First-principles data

crystal, case, theory, remark, result
amorphous In-Ga-Zn oxide (In:Ga:Zn = 1:3:6), "O atom (neighbours Ga at 1.79 Å (which has 4 O), Ga at 1.82 Å (4 O), Zn at 2.34 Å (5 O)), defect-free, quenched sample 2, 1 eV broadening, energy scale calibrated to ZnO's measured peak", LAK with a full core hole on r2SCAN geometries, not checked against measurements; a learned potential made the glass, cross section at the 1st of 4 maxima in the O K-edge NEXAFS spectrum 0.90 Mb; σ_abs at O K-edge peak 2 of 4 0.82 Mb; photoabsorption cross-section σ at the 3rd of 4 O K-edge peaks 0.61 Mb; photoabsorption cross-section σ at O K-edge peak 4 of 4 0.46 Mb
amorphous InGaZnO_x (In/Ga/Zn molar ratio 4/1/1), "O atom (neighbours Ga at 1.89 Å (which has 4 O), Zn at 2.08 Å (4 O), In at 2.14 Å (6 O), In at 2.40 Å (6 O)), undefected host, quenched structure no. 3, broadening width 1 eV, energies corrected to reproduce the experimental peak in ZnO", r2SCAN with a full core hole, not checked against measurements; a learned potential made the glass, cross section at the 1st of 2 maxima in the O K-edge NEXAFS spectrum 1.50 Mb; σ_abs at O K-edge peak 2 of 2 0.53 Mb
reduced-density amorphous InGaZnO₄ (ρ = 5.24 g cm⁻³), "O atom (of a hydroxyl; neighbours In at 2.22 Å (which has 5 O), In at 2.25 Å (6 O), In at 2.30 Å (5 O); H at 0.969 Å; 0.97 Å from the defect) at interstitial H (charge +1; as a hydroxyl; nearest metals In at 2.6 Å, In at 2.7 Å, In at 2.7 Å, Zn at 2.7 Å and Zn at 3.6 Å), 1 eV smearing, energy calibration from the experimental ZnO peak position", LAK with a full core hole on r2SCAN geometries, not checked against measurements; a learned potential made the glass, cross section at the 1st of 3 maxima in the O K-edge NEXAFS spectrum 1.57 Mb; σ_abs at O K-edge peak 2 of 3 0.70 Mb; photoabsorption cross-section σ at the 3rd of 3 O K-edge peaks 0.75 Mb
amorphous InGaZnO_x (In/Ga/Zn molar ratio 3/1/1), "O atom (neighbours Ga at 1.84 Å (which has 4 O), In at 2.12 Å (5 O), In at 2.15 Å (6 O)), undefected host, quenched structure no. 2, broadening width 1 eV, energies corrected to reproduce the experimental peak in ZnO", r2SCAN with half a core hole, not checked against measurements; a learned potential made the glass, cross section at the 1st of 4 maxima in the O K-edge NEXAFS spectrum 1.05 Mb; σ_abs at O K-edge peak 2 of 4 0.99 Mb; photoabsorption cross-section σ at the 3rd of 4 O K-edge peaks 0.75 Mb; photoabsorption cross-section σ at O K-edge peak 4 of 4 0.51 Mb
amorphous InGaZnO_x (In/Ga/Zn molar ratio 4/2/3), "O atom (neighbours Ga at 1.82 Å (which has 4 O), Ga at 1.85 Å (4 O), In at 2.07 Å (5 O); 2.33 Å from the defect) at an O vacancy (charge +2; the missing O was bonded to 2 In, 1 Ga and 1 Zn; nearest metals Ga at 2.0 Å, In at 2.1 Å, In at 2.5 Å, Zn at 2.6 Å and Zn at 3.2 Å), 1 eV smearing, energy calibration from the experimental ZnO peak position", LAK with a full core hole on r2SCAN geometries, not checked against measurements; a learned potential made the glass, O K-edge XAS cross section at the maximum of the sole peak 0.92 Mb
amorphous In-Ga-Zn oxide (In:Ga:Zn = 1:1:2), "O atom (neighbours Zn at 1.83 Å (which has 3 O), Ga at 1.85 Å (4 O), Zn at 1.95 Å (5 O); 3.48 Å from the defect) at an O vacancy (charge +2; the missing O was bonded to 1 Ga and 2 Zn; nearest metals Zn at 2.4 Å, Zn at 2.5 Å, Ga at 3.0 Å, Zn at 3.6 Å and Zn at 3.6 Å), 1 eV broadening, energy scale calibrated to ZnO's measured peak", r2SCAN with half a core hole, not checked against measurements; a learned potential made the glass, cross section at the 1st of 2 maxima in the O K-edge NEXAFS spectrum 0.95 Mb; σ_abs at O K-edge peak 2 of 2 0.55 Mb
amorphous In-Ga oxide (In:Ga = 1:1), "O atom (neighbours Ga at 1.91 Å (which has 5 O), In at 2.09 Å (4 O), In at 2.13 Å (5 O); 3.06 Å from the defect) at an O vacancy (charge 0; the missing O was bonded to 2 In and 1 Ga; nearest metals In at 1.8 Å, In at 2.3 Å, Ga at 3.0 Å, Ga at 3.1 Å and Ga at 3.3 Å), 1 eV broadening, energy scale calibrated to ZnO's measured peak", r2SCAN with a full core hole, not checked against measurements; a learned potential made the glass, cross section at the 1st of 3 maxima in the O K-edge NEXAFS spectrum 0.95 Mb; σ_abs at O K-edge peak 2 of 3 0.71 Mb; photoabsorption cross-section σ at the 3rd of 3 O K-edge peaks 0.66 Mb
amorphous InGaZnO_x (In/Ga/Zn molar ratio 3/1/2), "O atom (neighbours Zn at 1.91 Å (which has 4 O), In at 2.03 Å (4 O), In at 2.12 Å (5 O)), undefected host, quenched structure no. 3, broadening width 1 eV, energies corrected to reproduce the experimental peak in ZnO", LAK with a full core hole on r2SCAN geometries, not checked against measurements; a learned potential made the glass, cross section at the 1st of 2 maxima in the O K-edge NEXAFS spectrum 0.93 Mb; σ_abs at O K-edge peak 2 of 2 0.77 Mb
amorphous In-Ga oxide (In:Ga = 3:1), "O atom (neighbours Ga at 1.82 Å (which has 4 O), In at 2.14 Å (5 O), In at 2.19 Å (5 O)), defect-free, quenched sample 3, 1 eV broadening, energy scale calibrated to ZnO's measured peak", r2SCAN with a full core hole, not checked against measurements; a learned potential made the glass, cross section at the 1st of 4 maxima in the O K-edge NEXAFS spectrum 1.15 Mb; σ_abs at O K-edge peak 2 of 4 0.77 Mb; photoabsorption cross-section σ at the 3rd of 4 O K-edge peaks 0.59 Mb; photoabsorption cross-section σ at O K-edge peak 4 of 4 0.40 Mb
amorphous InGaZnO_x (In/Ga/Zn molar ratio 2/1/2), "O atom (neighbours Ga at 1.87 Å (which has 4 O), Ga at 1.97 Å (4 O), Zn at 2.05 Å (6 O), Zn at 2.06 Å (4 O)), undefected host, quenched structure no. 3, broadening width 1 eV, energies corrected to reproduce the experimental peak in ZnO", r2SCAN with half a core hole, not checked against measurements; a learned potential made the glass, cross section at the 1st of 3 maxima in the O K-edge NEXAFS spectrum 1.64 Mb; σ_abs at O K-edge peak 2 of 3 1.32 Mb; photoabsorption cross-section σ at the 3rd of 3 O K-edge peaks 0.47 Mb
amorphous InGaZnO_x (In/Ga/Zn molar ratio 10/1/1), "O atom (of a hydroxyl; neighbours In at 2.29 Å (which has 6 O), In at 2.34 Å (6 O), In at 2.43 Å (6 O); H at 0.974 Å; 0.97 Å from the defect) at interstitial H (charge +1; as a hydroxyl; nearest metals In at 2.6 Å, In at 2.7 Å, In at 2.7 Å, Ga at 2.9 Å and In at 3.0 Å), 1 eV smearing, energy calibration from the experimental ZnO peak position", LAK with a full core hole on r2SCAN geometries, not checked against measurements; a learned potential made the glass, O K-edge XAS cross section at the maximum of the sole peak 1.84 Mb
amorphous InGaZnO_x (In/Ga/Zn molar ratio 2/1/1), "O atom (neighbours Ga at 2.01 Å (which has 5 O), In at 2.07 Å (5 O), In at 2.08 Å (6 O), Zn at 2.18 Å (5 O)), defect-free, quenched sample 2, rearranged to a lower-energy structure, broadened by 1 eV, energy axis aligned to the experimental ZnO peak", r2SCAN with a full core hole, not checked against measurements; a learned potential made the glass, cross section at the 1st of 3 maxima in the O K-edge NEXAFS spectrum 1.18 Mb; σ_abs at O K-edge peak 2 of 3 0.75 Mb; photoabsorption cross-section σ at the 3rd of 3 O K-edge peaks 0.59 Mb
amorphous InGaZnO_x (In/Ga/Zn molar ratio 1/1/4), "O atom (neighbours Zn at 1.96 Å (which has 4 O), Zn at 1.98 Å (4 O), Zn at 2.02 Å (4 O), Zn at 2.07 Å (5 O)), undefected host, quenched structure no. 4, broadening width 1 eV, energies corrected to reproduce the experimental peak in ZnO", r2SCAN with a full core hole, not checked against measurements; a learned potential made the glass, cross section at the 1st of 4 maxima in the O K-edge NEXAFS spectrum 1.07 Mb; σ_abs at O K-edge peak 2 of 4 0.81 Mb; photoabsorption cross-section σ at the 3rd of 4 O K-edge peaks 0.62 Mb; photoabsorption cross-section σ at O K-edge peak 4 of 4 0.38 Mb
amorphous indium zinc oxide with an atomic In:Zn ratio of 1:3, "O atom (neighbours Zn at 1.89 Å (which has 4 O), Zn at 1.90 Å (4 O), Zn at 1.93 Å (4 O)), undefected host, quenched structure no. 3, broadening width 1 eV, energies corrected to reproduce the experimental peak in ZnO", r2SCAN with half a core hole, not checked against measurements; a learned potential made the glass, cross section at the 1st of 3 maxima in the O K-edge NEXAFS spectrum 1.20 Mb; σ_abs at O K-edge peak 2 of 3 0.57 Mb; photoabsorption cross-section σ at the 3rd of 3 O K-edge peaks 0.48 Mb
amorphous InGaZnO_x (In/Ga/Zn molar ratio 1/2/1), "O atom (neighbours Ga at 1.81 Å (which has 4 O), Zn at 1.95 Å (4 O), In at 2.28 Å (4 O); 3.19 Å from the defect) at an O vacancy (charge 0; the missing O was bonded to 1 In and 2 Ga; nearest metals Ga at 1.4 Å, In at 1.7 Å, Ga at 2.9 Å, Zn at 3.3 Å and Ga at 3.4 Å), 1 eV smearing, energy calibration from the experimental ZnO peak position", r2SCAN with half a core hole, not checked against measurements; a learned potential made the glass, cross section at the 1st of 2 maxima in the O K-edge NEXAFS spectrum 1.32 Mb; σ_abs at O K-edge peak 2 of 2 0.49 Mb
amorphous In-Ga-Zn oxide (In:Ga:Zn = 2:2:1), "O atom (neighbours Zn at 1.89 Å (which has 4 O), In at 2.05 Å (5 O), In at 2.07 Å (6 O)), defect-free, quenched sample 2, 1 eV broadening, energy scale calibrated to ZnO's measured peak", LAK with a full core hole on r2SCAN geometries, not checked against measurements; a learned potential made the glass, cross section at the 1st of 5 maxima in the O K-edge NEXAFS spectrum 0.56 Mb; σ_abs at O K-edge peak 2 of 5 0.77 Mb; photoabsorption cross-section σ at the 3rd of 5 O K-edge peaks 0.80 Mb; photoabsorption cross-section σ at O K-edge peak 4 of 5 0.73 Mb; photoabsorption cross-section σ at O K-edge peak 5 of 5 0.57 Mb
amorphous InGaZnO_x (In/Ga/Zn molar ratio 1/3/2), "O atom (neighbours Ga at 1.84 Å (which has 4 O), Ga at 1.88 Å (5 O), In at 2.15 Å (6 O)), undefected host, quenched structure no. 3, broadening width 1 eV, energies corrected to reproduce the experimental peak in ZnO", LAK with a full core hole on r2SCAN geometries, not checked against measurements; a learned potential made the glass, cross section at the 1st of 2 maxima in the O K-edge NEXAFS spectrum 0.99 Mb; σ_abs at O K-edge peak 2 of 2 1.00 Mb
amorphous indium zinc oxide with an atomic In:Zn ratio of 1:1, "O atom (of a hydroxyl; neighbours Zn at 1.96 Å (which has 4 O), Zn at 2.03 Å (5 O), Zn at 2.07 Å (5 O); H at 1.017 Å; 1.02 Å from the defect) at interstitial H (charge +1; as a hydroxyl; nearest metals Zn at 2.2 Å, Zn at 2.4 Å, Zn at 2.5 Å, In at 2.6 Å and In at 2.7 Å), 1 eV smearing, energy calibration from the experimental ZnO peak position", LAK with a full core hole on r2SCAN geometries, not checked against measurements; a learned potential made the glass; includes a lasting rearrangement of the glass, cross section at the 1st of 2 maxima in the O K-edge NEXAFS spectrum 0.79 Mb; σ_abs at O K-edge peak 2 of 2 1.46 Mb
amorphous Ga2O3, "O atom (neighbours Ga at 1.91 Å (which has 4 O), Ga at 1.91 Å (4 O), Ga at 1.99 Å (5 O), Ga at 2.23 Å (5 O)), defect-free, quenched sample 3, 1 eV broadening, energy scale calibrated to ZnO's measured peak", r2SCAN with half a core hole, not checked against measurements; a learned potential made the glass, cross section at the 1st of 3 maxima in the O K-edge NEXAFS spectrum 1.20 Mb; σ_abs at O K-edge peak 2 of 3 1.24 Mb; photoabsorption cross-section σ at the 3rd of 3 O K-edge peaks 0.51 Mb
amorphous InGaZnO_x (In/Ga/Zn molar ratio 5/1/3), "O atom (neighbours Zn at 1.96 Å (which has 4 O), In at 2.17 Å (6 O), In at 2.26 Å (6 O), In at 2.28 Å (6 O)), undefected host, quenched structure no. 1, broadening width 1 eV, energies corrected to reproduce the experimental peak in ZnO", r2SCAN with a full core hole, not checked against measurements; a learned potential made the glass, cross section at the 1st of 3 maxima in the O K-edge NEXAFS spectrum 1.37 Mb; σ_abs at O K-edge peak 2 of 3 0.66 Mb; photoabsorption cross-section σ at the 3rd of 3 O K-edge peaks 0.56 Mb